6H-SiC [P63mc], started as P63mc
functional: rev-vdW-DF2
relative energy E<sub>rel</sub> (reference: R3m structure): -770.1 meV atom⁻¹

sphalerite (zinc monosulfide)
functional: Stillinger-Weber (force field)
relative energy E<sub>rel</sub> (reference: R3m structure): 0.00 meV atom⁻¹